## monoclinic Y₂Fe₂CSi₂ (C2/m, no. 12), at 1.5 GPa
PBEsol+SOC results
DOS near EF (about ±0.2 eV): 0.465 states/eV per atom

## LaScPS (R3m), on the lattice of LaYPS
rMS-RPBEl results
DOS near EF (about ±0.2 eV): 0.411 states/eV per atom
mean Fermi speed: 5.500 10⁵ m/s